Calculated properties

[r²SCAN] Ge6HfTa2 in C222, No. 21, (001) slab, 13.7 Å film: work function Φ = 4.3 eV
[GGA-PBEsol] Hf2N3Ti in Immm, No. 71, (001) slab, 14.0 Å film: work function Φ = 3.6 eV
[GGA-PBE] IrCoSi2, (001) film, about 9 Å thick, with Pd for the outermost Ir: work function Φ = 4.6 eV
[LAK] half-Heusler PtSbY, (110) slab, 13.8 Å film: work function Φ = 3.6 eV
[GGA-PBE] GeSi3TiZr in C2, No. 5, (100) slab, 8.7 Å film: work function Φ = 4.1 eV
[GGA-PBEsol] CoCuSi4 in R-3m, (11-20) surface, 3.8 Å film: work function Φ = 4.6 eV
[LDA] MoN, film, in (11-20) orientation,, about 7 Å thick: work function Φ = 4.7 eV
[r²SCAN] SSc, film, in (110) orientation,, about 11 Å thick: work function Φ = 2.9 eV